DFT results

1. (Al, F) co-substituted perovskite BaZrO3 (1 Al on Zr sites and 1 F on O sites per 8 formula units), most stable configuration found, fully relaxed, P4 symmetry, pseudocubic a ≤ b ≤ c: LDA (remark: not checked against measurements; its symmetry isn't settled; includes local shifts around the defects) mean polar displacement Δ_Zr along a 0.000 Å, site-averaged Zr polar displacement δ_b 0.000 Å, average polar displacement of Zr along c 0.036 Å, polarization P from ionic displacements and formal charges 2.6 μC/cm²
2. 8-formula-unit BaZrO3 perovskite supercell with 1 Si substituted for Zr, stress-free, space group Cm, pseudocubic axes a ≤ b ≤ c: r2SCAN+rVV10 (remark: not checked against measurements; functionals disagree on how polar it is; its symmetry isn't settled; includes local shifts around the defects) mean polar displacement Δ_Zr along a 0.024 Å, site-averaged Zr polar displacement δ_b 0.024 Å, average polar displacement of Zr along c 0.024 Å
3. RP Ca5Zr4O13, Cmc21 symmetry, no applied stress, a ≤ b in the frame of the ideal RP cell: PBEsol (remark: not checked against measurements) mean polar displacement Δ_Zr along a 0.023 Å, site-averaged Zr polar displacement δ_b 0.023 Å, average polar displacement of Zr along c 0.000 Å, polarization P from ionic displacements and formal charges 8.5 μC/cm²